DFT results

crystal	symmetry	case	functional	remark	result
CuPt₇Ge₂	Cm	-	DFT (r2SCAN)	doubtful	density of states N(E) averaged over approximately EF ± 0.2 eV 0.481 states/eV per atom
Mg3ZnO4	P3m1	-0.75% biaxial strain in the (0001) plane	PET-OMat-S (machine-learned potential)	-	atomic volume 12.2 A^3/atom